According to DFT (r2SCAN), Na3RhH6 (No. 62) has a high-frequency dielectric constant of 3.21, an ε0 − ε∞ of 4.71, an optical refractive index of 1.79, an optical birefringence of 0.044, a normal-incidence reflectivity from ε∞ of 0.081 and an electronic polarizability volume of 11.6 Å³ per formula unit.

At the HSE06 with spin–orbit coupling level, electron transport in MgAl2Te4 (No. 82) shows a max. power factor/τ (T = 300 K) of 15 ×10¹⁰ W/(m K² s), a max. power factor/τ (T = 600 K) of 48 ×10¹⁰ W/(m K² s) and a max. power factor/τ (T = 900 K) of 85 ×10¹⁰ W/(m K² s).

At the DFT (r2SCAN) level, RbLiCrO4 (No. 159) shows a closest Cr–O contact distance of 1.64 Å, a closest Li–O contact distance of 1.93 Å and a closest Rb–O contact distance of 2.95 Å.

At the r2SCAN with spin–orbit coupling level, electron transport in β-zirconium nitride iodide (remark: The undoped crystal's own electrons and holes change the coefficient by 10 μV/K or more up to 10¹⁸ per cm³ at 600 K and up to 10¹⁹ at 900 K, and the second set's often at heavier doping and lower temperature too. Those values hang on the gap, and on giving electrons and holes the same relaxation time. r2SCAN usually makes a gap too narrow. HSE06 gives these bands a gap of 1.07 eV) shows a 300 K Seebeck coefficient when doped to 1e+18 carriers per cubic centimeter of -582 μV/K, a 300 K Seebeck coefficient when doped to 1e+19 carriers per cubic centimeter of -383 μV/K, a 300 K Seebeck coefficient when doped to 1e+20 carriers per cubic centimeter of -186 μV/K and a 300 K Seebeck coefficient when doped to 1e+21 carriers per cubic centimeter of -32 μV/K.